Relaxed structures from a DFT study of these cases:
- N on O's site with added F near the interface of amorphous HfO2 on amorphous In2O3
- N on O's site near the interface of amorphous HfO2 on amorphous In2O3

They can include metastable forms and reference structures, such as a clean host or a free molecule. Learned potentials proposed many of the starting structures, and made any amorphous part.

A periodic cell (FHf40In52NO157, charge +4), relaxed in r2SCAN:
251
Lattice="11 0 0 0 11 0 0 0 26.2338" pbc="T T T"
O 10.903 9.493 0.034
Hf 5.374 5.524 0.129
Hf 7.733 8.23 0.247
O 9.498 7.176 0.292
O 5.825 9.528 0.257
O 1.072 0.835 0.543
In 9.773 0.198 0.614
O 3.786 6.577 0.564
O 7.689 0.88 0.74
O 10.742 4.649 0.784
In 1.766 5.766 0.799
O 2.628 3.73 0.874
O 2.827 9.776 1.112
In 0.775 2.824 1.306
In 5.676 0.398 1.386
In 4.316 8.377 1.476
O 3.754 1.384 1.594
O 8.695 9.412 1.724
O 9.922 1.945 1.846
O 6.538 7.515 1.828
O 5.473 4.705 1.935
In 7.931 2.796 1.964
In 10.73 8.456 1.961
O 1.526 7.447 2.171
In 2.136 0.2 2.466
O 6.084 2.084 2.635
In 4.189 3.147 2.713
O 1.273 4.936 2.891
In 10.206 5.23 2.929
O 8.215 4.663 2.979
O 5.562 10.217 3.24
O 0.232 10.25 3.179
O 1.37 2.032 3.275
In 6.501 5.939 3.253
In 7.356 9.101 3.315
O 9.94 7.236 3.529
O 4.255 7.563 3.457
In 10.316 1.429 3.887
In 2.361 6.578 3.881
O 8.285 1.961 4.034
O 3.541 4.543 4.256
In 6.379 0.99 4.538
O 10.416 3.608 4.503
O 2.725 10.646 4.495
O 7.161 7.458 4.576
O 4.382 2.031 4.652
In 1.563 3.701 4.66
In 4.248 9.156 4.861
O 7.84 10.374 4.905
O 6.414 4.948 5.136
In 0.907 9.73 5.182
In 8.33 3.689 5.258
In 9.146 7.428 5.447
O 2.315 8.137 5.418
O 10.606 0.464 5.711
O 1.382 5.652 5.671
In 4.841 3.755 5.815
In 3.227 0.97 6.105
O 9.053 5.49 6.053
O 6.754 2.479 6.185
O 5.155 10.795 6.211
O 10.425 8.813 6.401
O 1.765 2.593 6.469
In 6.291 6.559 6.487
O 4.74 8.005 6.628
In 8.921 10.37 6.641
In 10.817 4.991 7.021
In 2.767 6.745 7.075
O 7.742 8.06 7.081
O 4.589 5.349 7.321
O 9.794 3.058 7.373
In 0.254 1.441 7.507
O 4.233 2.445 7.471
O 1.913 10.916 7.469
In 6.007 1.349 7.742
In 5.78 9.351 7.914
O 7.414 10.797 8.135
O 1.642 5.009 8.17
O 7.431 5.179 8.4
O 10.303 6.679 8.364
O 10.111 10.828 8.423
In 2.713 3.347 8.54
In 0.196 8.908 8.607
O 1.866 7.67 8.691
In 8.3 7.102 8.886
O 4.673 10.953 8.976
In 8.632 3.434 9.088
In 5.629 4.659 9.195
O 6.192 7.744 9.238
O 1.327 1.994 9.392
O 6.567 2.564 9.424
In 2.57 0.169 9.519
In 0.8 5.991 9.787
O 9.341 8.691 9.919
O 10.313 4.376 9.963
In 8.597 10.741 10.018
O 3.928 4.092 10.077
O 1.25 9.844 10.378
O 9.18 1.862 10.603
In 5.505 0.958 10.728
O 6.567 10.081 10.904
In 0.23 2.879 11.055
O 8.25 6.465 11.147
In 5.486 8.146 11.132
O 3.509 1.075 11.237
O 7.75 4.404 11.188
F 5.681 5.853 11.154
O 3.541 7.336 11.308
O 1.647 4.693 11.469
O 0.472 7.144 11.494
N 8.058 5.438 11.817
In 3.687 5.297 11.865
In 1.979 8.619 11.877
In 9.727 8.285 11.962
O 8.945 10.29 12.119
O 6.562 1.298 12.446
In 8.189 2.536 12.388
O 0.924 1.853 12.766
In 3.049 2.198 12.935
O 10.03 3.963 12.978
In 0.444 5.581 12.999
O 4.435 3.723 13.075
O 5.86 8.573 13.135
In 7.013 10.322 13.141
O 0.257 9.113 13.337
O 3.169 9.111 13.499
O 9.655 6.928 13.556
In 10.185 10.86 13.714
O 9.257 1.689 14.006
O 7.244 3.501 14.132
In 8.601 5.237 14.158
O 4.053 6.083 14.179
O 1.525 4.099 14.264
O 3.658 1.04 14.539
Hf 0.133 2.725 14.612
O 6.751 5.954 14.728
Hf 4.518 8.125 14.723
O 8.855 9.399 14.691
Hf 5.339 4.346 14.833
In 2.248 10.472 14.76
O 0.839 6.522 14.851
O 6.9 0.353 15.085
O 0.532 0.629 15.142
Hf 10.518 8.073 15.253
O 9.589 3.802 15.608
Hf 2.472 5.561 15.602
Hf 7.895 2.17 15.651
O 6.208 8.464 15.779
O 1.244 8.946 15.758
O 3.569 3.852 15.905
O 3.878 9.794 16.037
Hf 4.884 0.636 16.195
O 5.889 2.628 16.207
O 9.109 6.467 16.216
O 3.378 7.257 16.337
O 9.147 0.834 16.55
Hf 8.064 10.053 16.512
O 0.804 2.546 16.61
Hf 7.027 6.86 16.587
O 5.598 5.357 16.808
O 10.026 9.334 16.951
Hf 0.094 0.812 17.442
Hf 9.325 4.749 17.417
O 1.792 5.096 17.418
Hf 2.289 8.571 17.441
O 8.016 3.211 17.493
O 6.26 10.764 17.454
O 3.595 1.17 17.581
Hf 2.545 3.137 17.67
O 7.787 8.383 17.773
O 1.472 10.421 17.959
Hf 6.209 3.98 18.061
O 0.674 7.501 18.114
O 7.629 5.607 18.307
O 4.385 3.381 18.561
O 10.62 4.485 18.816
O 8.483 10.391 18.815
O 1.485 1.71 18.939
Hf 9.963 8.644 18.907
O 10.068 1.591 19.042
Hf 6.558 9.706 19.139
O 3.202 9.072 19.232
Hf 2.916 0.171 19.418
Hf 1.228 5.857 19.407
O 5.829 7.858 19.417
O 2.126 3.911 19.648
O 3.154 6.316 19.602
O 9.028 7.219 19.911
O 4.973 10.789 19.884
O 6.079 4.501 20.104
Hf 0.233 2.953 20.169
Hf 7.108 6.43 20.301
O 10.485 9.941 20.319
Hf 8.937 0.609 20.444
Hf 4.07 3.658 20.533
O 7.201 1.805 20.585
O 0.474 7.47 20.64
Hf 4.025 7.69 20.592
O 3.618 1.703 20.824
O 7.185 10.235 21.061
O 0.293 4.931 21.199
O 1.922 10.732 21.218
O 8.435 5.131 21.282
O 9.576 2.501 21.354
Hf 5.629 0.779 21.559
O 5.473 6.696 21.622
Hf 7.468 3.48 21.836
Hf 0.848 9.1 21.805
Hf 9.883 6.542 21.862
O 1.057 2.478 22.027
O 3.19 4.742 21.956
O 7.814 7.587 22.016
O 5.374 2.852 22.143
O 2.757 8.019 22.119
O 9.306 0.148 22.397
O 10.006 8.532 22.678
O 4.254 10.884 22.71
Hf 2.483 1.061 22.818
Hf 8.048 9.572 22.903
Hf 1.306 4.449 23.052
O 6.492 4.778 23.201
Hf 10.234 1.789 23.312
O 0.561 6.434 23.254
O 6.767 0.318 23.492
O 8.229 2.766 23.508
Hf 6.605 6.774 23.485
Hf 4.447 4.394 23.554
O 6.196 8.805 23.693
O 0.813 0.554 23.807
O 2.991 2.826 23.778
O 9.083 6.29 23.921
O 1.157 8.98 23.898
Hf 2.635 7.291 24.11
O 10.793 3.652 24.157
O 4.676 6.373 24.192
O 2.545 5.228 24.446
Hf 5.035 10.29 24.541
Hf 10.462 7.861 24.731
O 3.148 0.446 24.833
O 8.604 9.068 24.834
O 9.346 1.096 25.021
O 3.522 8.917 24.952
Hf 7.421 1.766 25.084
O 4.97 3.831 25.439
In 9.369 4.777 25.38
O 5.474 1.13 25.565
O 6.904 6.58 25.575
O 1.225 7.234 25.648
Hf 1.79 10.14 25.559
In 3.541 2.258 25.84
O 7.849 3.555 26.152

A periodic cell (FHf40In52NO157, charge +4), relaxed in r2SCAN:
251
Lattice="11 0 0 0 11 0 0 0 26.2338" pbc="T T T"
O 10.916 9.517 0.016
Hf 5.395 5.5 0.139
Hf 7.754 8.23 0.233
O 9.536 7.205 0.288
O 5.85 9.512 0.261
O 1.127 0.861 0.531
O 10.93 4.621 0.542
In 9.821 0.226 0.602
O 3.807 6.54 0.606
O 7.73 0.895 0.739
In 1.748 5.762 0.732
O 2.736 3.726 0.961
O 2.821 9.725 1.116
In 0.805 2.882 1.322
In 5.74 0.387 1.381
In 4.353 8.363 1.448
O 3.816 1.331 1.59
O 8.693 9.425 1.706
O 9.962 1.967 1.839
O 5.58 4.686 1.939
O 6.593 7.5 1.853
In 10.702 8.423 1.916
In 7.985 2.816 1.954
O 1.465 7.37 2.169
In 2.169 0.193 2.435
O 6.134 2.086 2.642
In 4.239 3.135 2.663
O 8.352 4.669 2.918
O 1.161 4.87 2.918
O 0.225 10.269 3.112
In 6.654 5.878 3.249
O 1.422 2.006 3.253
In 7.388 9.058 3.313
O 5.607 10.217 3.256
O 4.227 7.596 3.436
In 10.219 5.337 3.461
O 9.928 7.441 3.664
In 2.398 6.53 3.827
In 10.366 1.398 3.851
O 8.327 1.928 4.042
O 3.596 4.522 4.205
In 6.405 0.947 4.509
O 2.689 10.629 4.513
In 1.66 3.625 4.631
O 7.101 7.436 4.605
O 4.388 1.98 4.659
O 10.509 3.451 4.681
In 4.215 9.146 4.851
O 7.86 10.316 4.934
In 0.838 9.65 5.065
O 6.511 4.865 5.166
In 8.381 3.555 5.384
O 2.257 8.11 5.37
O 9.279 5.493 5.612
O 1.446 5.6 5.619
In 9.068 7.532 5.591
O 10.687 0.476 5.695
In 4.885 3.688 5.787
In 3.227 0.915 6.133
O 6.773 2.367 6.196
O 5.114 10.72 6.247
In 6.193 6.534 6.438
O 1.845 2.59 6.485
O 10.415 8.895 6.485
O 4.64 7.959 6.639
In 8.974 10.511 6.636
In 10.837 4.952 6.91
In 2.712 6.762 7.048
O 7.638 7.935 7.131
O 4.613 5.258 7.289
O 9.746 3.101 7.361
In 0.304 1.526 7.482
O 4.261 2.414 7.51
O 1.902 10.905 7.593
In 6.003 1.247 7.752
In 5.748 9.281 7.939
O 7.429 10.701 8.11
O 1.625 5.028 8.151
O 10.15 6.467 8.234
O 10.118 0.043 8.415
In 2.775 3.426 8.544
O 7.52 5.141 8.518
O 1.758 7.678 8.644
In 0.382 9.219 8.565
In 8.302 7.146 8.977
O 4.718 10.923 9.045
In 5.694 4.524 9.12
In 8.681 3.432 9.154
O 6.125 7.676 9.253
O 1.374 2.08 9.386
O 6.608 2.467 9.379
In 2.658 0.292 9.594
In 0.663 6.038 9.692
O 9.573 8.773 9.739
In 8.641 10.765 9.988
O 3.987 4.214 10.078
O 10.269 4.416 10.099
O 1.39 9.909 10.429
O 9.228 1.886 10.616
In 5.584 0.964 10.792
O 6.684 10.108 10.898
In 0.275 2.892 11.059
F 8.023 7.282 11.18
In 5.703 8.176 11.199
O 3.585 1.224 11.263
O 7.239 4.18 11.273
O 3.727 7.31 11.308
O 1.652 4.668 11.467
O 6.007 5.825 11.544
O 0.55 7.144 11.452
In 9.796 8.308 11.848
In 2.101 8.562 11.825
In 3.652 5.306 11.899
N 6.995 5.197 11.967
O 9.065 10.316 12.045
In 8.279 2.562 12.423
O 6.675 1.288 12.484
O 0.884 1.809 12.768
In 3.019 2.258 13.005
O 9.955 3.99 12.992
In 0.404 5.57 12.954
O 4.464 3.74 13.081
O 5.891 8.684 13.188
In 7.173 10.332 13.191
O 0.286 9.082 13.313
O 9.647 6.913 13.453
O 3.186 9.077 13.498
In 10.317 10.905 13.603
O 9.284 1.666 14.038
In 8.534 5.3 14.114
O 7.257 3.524 14.189
O 1.538 4.059 14.214
O 4.02 6.088 14.164
O 3.663 1.042 14.545
Hf 0.121 2.727 14.644
O 8.857 9.474 14.617
O 6.683 6 14.733
Hf 4.561 8.125 14.727
O 0.798 6.479 14.831
In 2.279 10.45 14.761
Hf 5.34 4.345 14.869
O 6.912 0.375 15.119
O 0.566 0.625 15.145
Hf 10.522 8.093 15.162
O 9.601 3.794 15.62
Hf 2.458 5.567 15.584
Hf 7.914 2.171 15.675
O 1.255 8.914 15.731
O 6.247 8.486 15.809
O 3.562 3.856 15.894
O 3.909 9.782 16.018
Hf 4.909 0.63 16.194
O 5.897 2.628 16.234
O 9.064 6.448 16.157
O 3.385 7.245 16.333
Hf 8.077 10.049 16.494
O 9.169 0.825 16.566
O 0.82 2.553 16.608
Hf 7.024 6.858 16.614
O 5.607 5.34 16.829
O 10.014 9.27 16.882
Hf 0.117 0.817 17.434
Hf 9.337 4.752 17.405
O 1.802 5.096 17.41
Hf 2.276 8.547 17.435
O 8.04 3.207 17.513
O 6.273 10.756 17.462
O 3.615 1.163 17.579
Hf 2.562 3.141 17.673
O 7.819 8.372 17.788
O 1.48 10.41 17.928
Hf 6.231 3.966 18.079
O 0.672 7.492 18.125
O 7.646 5.602 18.314
O 4.398 3.381 18.562
O 10.634 4.482 18.807
O 8.504 10.386 18.788
O 1.503 1.705 18.926
Hf 9.941 8.631 18.866
O 10.089 1.582 19.034
Hf 6.576 9.689 19.13
O 3.2 9.059 19.213
Hf 2.932 0.159 19.403
Hf 1.236 5.85 19.412
O 5.843 7.835 19.387
O 2.141 3.905 19.646
O 3.167 6.304 19.598
O 9.05 7.207 19.91
O 4.979 10.749 19.887
O 6.092 4.491 20.116
Hf 0.246 2.945 20.161
Hf 7.125 6.423 20.306
O 10.497 9.917 20.282
Hf 8.951 0.598 20.424
Hf 4.082 3.648 20.536
O 7.208 1.795 20.564
Hf 4.042 7.686 20.572
O 0.503 7.438 20.659
O 3.645 1.688 20.805
O 7.207 10.221 21.041
O 0.308 4.918 21.199
O 1.935 10.731 21.2
O 9.587 2.486 21.336
O 8.45 5.12 21.28
Hf 5.643 0.764 21.548
O 5.489 6.705 21.616
Hf 7.475 3.469 21.822
Hf 0.858 9.096 21.774
Hf 9.9 6.529 21.862
O 1.088 2.461 22
O 3.21 4.734 21.965
O 7.829 7.575 22.011
O 5.382 2.835 22.145
O 2.779 8.017 22.099
O 9.326 0.125 22.369
O 10.023 8.523 22.663
O 4.267 10.874 22.701
Hf 2.495 1.049 22.812
Hf 8.064 9.559 22.889
Hf 1.324 4.436 23.046
O 6.499 4.768 23.192
Hf 10.248 1.768 23.286
O 0.57 6.421 23.272
O 6.781 0.303 23.47
O 8.23 2.743 23.485
Hf 6.62 6.763 23.487
Hf 4.46 4.377 23.565
O 6.215 8.792 23.691
O 0.829 0.554 23.798
O 2.991 2.817 23.791
O 9.088 6.293 23.92
O 1.18 8.994 23.857
O 10.779 3.633 24.062
Hf 2.658 7.292 24.081
O 4.687 6.356 24.19
O 2.545 5.226 24.465
Hf 5.056 10.288 24.525
Hf 10.486 7.869 24.712
O 3.169 0.425 24.83
O 8.623 9.063 24.817
O 3.556 8.902 24.941
O 9.362 1.088 25
Hf 7.442 1.767 25.075
In 9.42 4.753 25.344
O 4.989 3.807 25.445
O 5.505 1.112 25.558
O 6.905 6.579 25.582
O 1.282 7.327 25.637
Hf 1.813 10.107 25.553
In 3.543 2.231 25.853
O 7.888 3.551 26.13

A periodic cell (FHf40In52NO157, charge +4), relaxed in r2SCAN:
251
Lattice="11 0 0 0 11 0 0 0 26.2338" pbc="T T T"
O 10.897 9.514 0.019
Hf 5.376 5.508 0.137
Hf 7.737 8.229 0.233
O 9.516 7.202 0.282
O 5.828 9.517 0.258
O 1.098 0.857 0.538
O 10.904 4.615 0.549
In 9.801 0.227 0.6
O 3.783 6.545 0.591
O 7.71 0.892 0.735
In 1.726 5.756 0.736
O 2.712 3.724 0.957
O 2.796 9.726 1.116
In 0.783 2.878 1.336
In 5.715 0.389 1.381
In 4.327 8.364 1.449
O 3.789 1.331 1.589
O 8.674 9.419 1.708
O 9.938 1.96 1.85
O 6.561 7.494 1.839
O 5.545 4.684 1.934
In 10.692 8.425 1.921
In 7.962 2.809 1.96
O 1.452 7.366 2.169
In 2.145 0.189 2.443
O 6.11 2.081 2.642
In 4.214 3.133 2.669
O 8.321 4.666 2.913
O 1.144 4.857 2.91
O 0.209 10.257 3.142
In 6.623 5.875 3.24
O 1.393 1.997 3.267
In 7.355 9.061 3.304
O 5.578 10.217 3.252
In 10.197 5.311 3.443
O 4.207 7.593 3.435
O 9.907 7.408 3.634
In 2.375 6.526 3.833
In 10.333 1.387 3.865
O 8.294 1.928 4.053
O 3.563 4.528 4.21
In 6.374 0.949 4.525
O 2.679 10.627 4.513
In 1.628 3.623 4.641
O 7.083 7.431 4.587
O 4.363 1.995 4.651
O 10.475 3.449 4.669
In 4.204 9.144 4.852
O 7.836 10.311 4.928
In 0.839 9.665 5.109
O 6.479 4.869 5.154
In 8.355 3.556 5.396
O 2.252 8.105 5.382
In 9.055 7.528 5.543
O 9.253 5.49 5.64
O 1.405 5.601 5.613
O 10.632 0.463 5.715
In 4.855 3.707 5.791
In 3.21 0.921 6.128
O 6.747 2.381 6.208
O 5.115 10.743 6.234
In 6.188 6.532 6.436
O 1.788 2.578 6.492
O 10.392 8.872 6.483
O 4.65 7.979 6.641
In 8.927 10.476 6.646
In 10.816 4.949 6.931
In 2.702 6.745 7.047
O 7.637 7.989 7.089
O 4.554 5.303 7.284
O 9.707 3.079 7.352
In 0.258 1.479 7.502
O 4.226 2.416 7.472
O 1.881 10.9 7.556
In 5.978 1.315 7.793
In 5.745 9.322 7.909
O 1.612 5.019 8.138
O 7.396 10.758 8.133
O 10.18 6.514 8.248
O 7.429 5.149 8.346
O 10.082 10.942 8.448
In 2.723 3.384 8.517
In 0.273 9.101 8.591
O 1.754 7.666 8.652
In 8.273 7.093 8.884
O 4.675 10.947 9.026
In 8.617 3.437 9.124
In 5.634 4.66 9.176
O 6.175 7.741 9.255
O 1.323 2.043 9.384
O 6.557 2.558 9.448
In 2.587 0.246 9.575
In 0.694 6.006 9.718
O 9.392 8.687 9.849
O 10.286 4.367 10.001
In 8.572 10.741 10.018
O 3.928 4.119 10.05
O 1.277 9.892 10.407
O 9.168 1.868 10.616
In 5.505 0.966 10.79
O 6.581 10.084 10.921
In 0.235 2.88 11.064
F 5.677 5.855 11.14
O 8.24 6.483 11.136
In 5.487 8.154 11.147
O 7.735 4.424 11.194
O 3.51 1.153 11.274
O 3.542 7.345 11.285
O 1.643 4.684 11.446
O 0.475 7.136 11.458
In 3.679 5.303 11.84
N 8.052 5.458 11.815
In 9.745 8.284 11.918
In 1.984 8.61 11.872
O 8.977 10.279 12.085
In 8.196 2.552 12.401
O 6.597 1.279 12.481
O 0.886 1.815 12.764
In 3.007 2.263 12.99
O 10.027 3.971 12.989
In 0.448 5.574 12.969
O 4.451 3.741 13.058
O 5.874 8.574 13.141
In 7.065 10.301 13.168
O 0.269 9.106 13.312
O 9.657 6.942 13.526
O 3.182 9.116 13.486
In 10.232 10.883 13.655
O 9.26 1.684 14.008
O 7.255 3.516 14.136
O 1.557 4.056 14.221
In 8.608 5.258 14.164
O 4.049 6.092 14.165
O 3.651 1.055 14.543
Hf 0.125 2.723 14.618
O 6.747 5.97 14.714
Hf 4.524 8.129 14.72
O 8.857 9.434 14.655
Hf 5.347 4.359 14.822
O 0.824 6.489 14.833
In 2.26 10.474 14.757
O 6.902 0.358 15.094
O 0.535 0.625 15.138
Hf 10.52 8.081 15.217
O 9.595 3.801 15.611
Hf 2.475 5.559 15.587
Hf 7.899 2.171 15.651
O 1.253 8.928 15.728
O 6.218 8.474 15.774
O 3.575 3.857 15.889
O 3.887 9.794 16.024
Hf 4.892 0.64 16.19
O 5.894 2.633 16.201
O 9.102 6.463 16.191
O 3.378 7.253 16.327
O 9.152 0.837 16.549
Hf 8.07 10.058 16.501
O 0.811 2.55 16.598
Hf 7.027 6.864 16.583
O 5.601 5.359 16.797
O 10.025 9.316 16.916
Hf 0.102 0.815 17.43
Hf 9.325 4.753 17.414
O 1.798 5.096 17.403
Hf 2.281 8.563 17.431
O 8.02 3.212 17.492
O 6.263 10.763 17.451
O 3.606 1.172 17.577
Hf 2.552 3.139 17.663
O 7.799 8.381 17.763
O 1.479 10.42 17.928
Hf 6.212 3.982 18.053
O 0.67 7.497 18.104
O 7.632 5.609 18.299
O 4.389 3.388 18.551
O 10.626 4.486 18.804
O 8.489 10.389 18.792
O 1.49 1.708 18.922
Hf 9.953 8.638 18.884
O 10.074 1.588 19.027
Hf 6.562 9.697 19.126
O 3.194 9.067 19.214
Hf 2.92 0.166 19.406
Hf 1.23 5.855 19.401
O 5.831 7.847 19.391
O 2.131 3.909 19.637
O 3.157 6.313 19.591
O 9.026 7.22 19.903
O 4.971 10.764 19.88
O 6.081 4.498 20.098
Hf 0.238 2.948 20.158
Hf 7.108 6.428 20.3
O 10.491 9.936 20.288
Hf 8.937 0.606 20.424
Hf 4.075 3.654 20.527
O 7.196 1.8 20.566
O 0.476 7.459 20.632
Hf 4.029 7.691 20.574
O 3.631 1.696 20.802
O 7.19 10.227 21.04
O 0.3 4.929 21.187
O 1.925 10.734 21.201
O 9.577 2.493 21.331
O 8.439 5.126 21.27
Hf 5.63 0.771 21.548
O 5.473 6.704 21.61
Hf 7.463 3.476 21.818
Hf 0.848 9.101 21.779
Hf 9.884 6.537 21.856
O 1.075 2.468 21.996
O 3.198 4.737 21.955
O 7.813 7.578 22.009
O 5.371 2.844 22.137
O 2.759 8.02 22.097
O 9.307 0.134 22.37
O 10.007 8.529 22.658
O 4.251 10.882 22.701
Hf 2.481 1.057 22.813
Hf 8.046 9.566 22.887
Hf 1.309 4.444 23.037
O 6.486 4.775 23.185
Hf 10.232 1.776 23.286
O 0.561 6.433 23.255
O 6.765 0.309 23.47
O 8.215 2.748 23.482
Hf 6.603 6.769 23.484
Hf 4.446 4.384 23.559
O 6.195 8.798 23.684
O 0.814 0.56 23.795
O 2.982 2.822 23.786
O 9.08 6.295 23.914
O 1.162 8.998 23.862
O 10.764 3.644 24.054
Hf 2.639 7.295 24.085
O 4.67 6.363 24.183
O 2.53 5.229 24.455
Hf 5.038 10.292 24.526
Hf 10.467 7.87 24.71
O 3.15 0.433 24.832
O 8.602 9.064 24.815
O 3.535 8.909 24.941
O 9.347 1.095 25
Hf 7.426 1.772 25.075
In 9.402 4.756 25.346
O 4.972 3.816 25.439
O 5.487 1.119 25.556
O 6.891 6.58 25.574
O 1.256 7.314 25.633
Hf 1.794 10.116 25.555
In 3.53 2.24 25.852
O 7.871 3.551 26.131

A periodic cell (FHf40In52NO157, charge +3, net moment 1 μB), relaxed in r2SCAN:
251
Lattice="11 0 0 0 11 0 0 0 26.2338" pbc="T T T"
O 10.918 9.51 0.019
Hf 5.417 5.494 0.166
Hf 7.759 8.217 0.239
O 9.542 7.193 0.284
O 5.855 9.505 0.258
O 1.127 0.855 0.537
O 10.946 4.609 0.524
In 9.828 0.224 0.605
O 3.82 6.532 0.599
O 7.74 0.889 0.738
In 1.758 5.753 0.729
O 2.742 3.718 0.972
O 2.825 9.717 1.115
In 0.809 2.88 1.339
In 5.749 0.377 1.384
In 4.359 8.356 1.453
O 3.821 1.32 1.594
O 8.697 9.41 1.708
O 9.962 1.965 1.846
O 6.59 7.475 1.845
In 10.714 8.413 1.919
In 7.987 2.824 1.969
O 5.579 4.681 1.966
O 1.479 7.357 2.169
In 2.173 0.184 2.44
O 6.14 2.074 2.636
In 4.243 3.121 2.682
O 8.339 4.692 2.902
O 1.147 4.855 2.917
O 0.236 10.254 3.116
O 5.618 10.204 3.249
O 1.423 1.996 3.261
In 6.629 5.881 3.296
In 7.395 9.043 3.32
O 4.236 7.577 3.43
In 10.207 5.323 3.48
O 9.937 7.432 3.658
In 2.401 6.518 3.838
In 10.359 1.393 3.86
O 8.325 1.949 4.05
O 3.594 4.521 4.215
In 6.411 0.942 4.515
O 2.709 10.611 4.505
In 1.654 3.623 4.638
O 7.097 7.438 4.624
O 4.397 1.986 4.654
O 10.503 3.439 4.689
In 4.24 9.114 4.863
O 7.89 10.327 4.914
In 0.861 9.647 5.075
O 6.517 4.868 5.215
In 8.39 3.545 5.439
O 2.283 8.098 5.379
O 9.29 5.493 5.617
O 1.442 5.596 5.623
In 9.071 7.534 5.577
O 10.694 0.475 5.697
In 4.882 3.691 5.816
In 3.232 0.903 6.123
O 6.771 2.354 6.193
O 5.125 10.702 6.229
O 1.843 2.581 6.472
O 10.437 8.888 6.476
In 6.24 6.479 6.578
O 4.68 7.928 6.64
In 8.983 10.495 6.638
In 10.842 4.968 6.934
In 2.754 6.733 7.059
O 7.684 7.974 7.122
O 4.564 5.234 7.341
O 9.728 3.127 7.39
In 0.304 1.544 7.484
O 4.244 2.36 7.478
O 1.902 10.89 7.584
In 6.014 1.27 7.774
In 5.755 9.302 7.921
O 7.439 10.719 8.099
O 1.627 5.016 8.157
O 10.167 6.47 8.265
O 10.13 0.056 8.404
O 7.473 5.195 8.415
In 2.832 3.448 8.526
In 0.414 9.227 8.549
O 1.778 7.672 8.633
In 8.326 7.181 8.974
O 4.729 10.934 9.038
In 8.661 3.497 9.203
O 6.146 7.689 9.199
In 5.754 4.602 9.341
O 1.407 2.091 9.365
O 6.606 2.473 9.392
In 2.672 0.298 9.584
In 0.706 6.042 9.712
O 9.602 8.802 9.713
In 8.649 10.8 9.976
O 3.979 4.156 10.115
O 10.292 4.441 10.115
O 1.406 9.912 10.423
O 9.247 1.906 10.616
In 5.592 0.96 10.809
O 6.698 10.106 10.889
In 0.294 2.891 11.028
O 7.322 4.157 11.203
F 8.021 7.373 11.165
In 5.747 8.106 11.18
O 3.587 1.18 11.287
O 3.734 7.319 11.251
O 5.949 5.816 11.414
O 1.664 4.679 11.49
O 0.571 7.157 11.464
In 9.84 8.353 11.809
In 2.146 8.562 11.808
In 3.702 5.317 11.923
N 7.009 5.21 11.967
O 9.088 10.337 12.017
In 8.25 2.621 12.419
O 6.683 1.29 12.504
O 0.861 1.817 12.751
In 3.005 2.245 13.004
In 0.375 5.565 12.957
O 4.46 3.699 13.109
O 9.888 4.06 13.062
O 5.914 8.676 13.168
In 7.192 10.332 13.175
O 0.318 9.121 13.308
O 9.631 6.98 13.418
O 3.214 9.024 13.513
In 10.333 10.947 13.561
In 8.329 5.461 13.903
O 9.262 1.68 14.018
O 3.931 6.073 14.112
O 1.518 4.057 14.223
O 7.265 3.6 14.272
O 3.653 1.025 14.548
O 8.863 9.507 14.586
Hf 0.104 2.728 14.651
O 6.494 6.123 14.688
Hf 4.624 8.072 14.701
In 2.29 10.419 14.741
O 0.752 6.471 14.844
Hf 5.319 4.335 14.867
O 6.908 0.369 15.124
O 0.57 0.616 15.13
Hf 10.523 8.119 15.114
Hf 2.429 5.563 15.57
Hf 7.929 2.17 15.688
O 9.63 3.658 15.719
O 1.257 8.907 15.728
O 6.301 8.528 15.809
O 3.553 3.862 15.903
O 3.921 9.753 16.018
O 8.962 6.364 16.083
Hf 4.917 0.61 16.187
O 5.89 2.607 16.243
O 3.411 7.217 16.324
Hf 8.061 10.021 16.474
O 9.178 0.789 16.564
O 0.879 2.523 16.597
Hf 7.013 6.852 16.622
O 5.627 5.31 16.823
O 9.979 9.182 16.855
Hf 0.129 0.823 17.42
Hf 9.32 4.72 17.384
O 1.8 5.09 17.413
Hf 2.306 8.544 17.409
O 6.279 10.755 17.477
O 3.624 1.141 17.587
O 8.026 3.174 17.555
Hf 2.571 3.139 17.671
O 7.804 8.35 17.81
O 1.463 10.397 17.927
Hf 6.229 3.944 18.085
O 0.698 7.493 18.125
O 7.634 5.591 18.324
O 4.399 3.361 18.576
O 10.63 4.479 18.795
O 8.522 10.365 18.787
O 1.51 1.698 18.934
Hf 9.954 8.618 18.863
O 10.094 1.577 19.029
Hf 6.586 9.679 19.13
O 3.2 9.052 19.204
Hf 2.934 0.152 19.394
Hf 1.237 5.845 19.398
O 5.837 7.829 19.39
O 3.171 6.291 19.606
O 2.141 3.902 19.65
O 9.061 7.198 19.91
O 4.98 10.731 19.899
O 6.09 4.48 20.128
Hf 0.246 2.944 20.152
Hf 7.128 6.414 20.298
O 10.504 9.911 20.284
Hf 8.961 0.588 20.418
Hf 4.081 3.641 20.543
O 7.212 1.786 20.569
Hf 4.043 7.682 20.567
O 0.506 7.436 20.656
O 3.65 1.679 20.809
O 7.216 10.217 21.042
O 0.305 4.915 21.197
O 1.941 10.725 21.204
O 9.592 2.479 21.333
O 8.448 5.116 21.285
Hf 5.646 0.755 21.547
O 5.491 6.697 21.611
Hf 7.472 3.463 21.823
Hf 0.862 9.091 21.772
Hf 9.904 6.524 21.858
O 1.092 2.46 21.998
O 3.212 4.729 21.975
O 7.831 7.572 22.009
O 2.783 8.016 22.1
O 5.383 2.826 22.154
O 9.332 0.12 22.368
O 10.026 8.518 22.664
O 4.271 10.873 22.709
Hf 2.499 1.046 22.812
Hf 8.069 9.553 22.889
Hf 1.326 4.434 23.043
O 6.499 4.762 23.198
Hf 10.252 1.766 23.282
O 0.582 6.421 23.268
O 6.789 0.296 23.477
O 8.233 2.737 23.485
Hf 6.613 6.76 23.479
Hf 4.461 4.374 23.577
O 6.215 8.79 23.685
O 0.834 0.553 23.798
O 2.996 2.812 23.799
O 9.102 6.287 23.918
O 1.182 8.992 23.859
O 10.777 3.632 24.053
Hf 2.66 7.287 24.079
O 4.682 6.359 24.178
O 2.543 5.22 24.472
Hf 5.061 10.284 24.529
Hf 10.49 7.862 24.711
O 3.172 0.422 24.837
O 8.623 9.052 24.818
O 3.558 8.899 24.938
O 9.371 1.085 25
Hf 7.45 1.761 25.079
In 9.423 4.749 25.345
O 4.99 3.812 25.461
O 5.51 1.11 25.561
O 6.909 6.573 25.572
O 1.286 7.324 25.639
Hf 1.817 10.101 25.555
In 3.548 2.227 25.862
O 7.89 3.548 26.134
